CaZr(SO₄)₃ in R3c, rhombohedral, La-for-Ca substitution by r²SCAN with HSE06 band edges (remark: further charges may be stable) → zero-phonon line energy E_ZPL for capture of a hole by the defect with charge 0 4.25 eV, structural relaxation energy after a defect of charge 0 captures a hole 1.18 eV, mean phonon energy ħω for hole capture at q = 0 103 meV, classical hole capture barrier from the configuration coordinate diagram (initial charge 0) 2.00 eV, emission peak energy for radiative hole capture in charge state 0 3.07 eV, 300 K emission peak width (FWHM) for capture of a VBM hole by the 0 charge state 0.83 eV
fluorite-type CoSi₂, isolated As solute atom by r²SCAN (remark: it replaces Si; with a chemical potential of -0.25 eV for the replaced atom) → solution energy E_sol (elemental solute reference) 0.49 eV
Rb₂S₂ in P6̄2m, hexagonal, O-for-S substitution, site 2e at 0 0 0.32 by r²SCAN+rVV10 with HSE06 band edges → ε(1+/0) − Ev 0.89 eV, Ec − ε(1+/0) 1.78 eV
BaZnGeSe₄(010) surface in Ama2, orthorhombic, half a layer of Ba termination above Se, from the bulk band edges by HSE → electron affinity (EA) 2.08 eV